First-principles data

Rb₂NbSeCl₅ (I4mm) by HLE16 (remark: doubtful) -> direction-averaged hole mass m_h (harmonic mean) 2.107 m_e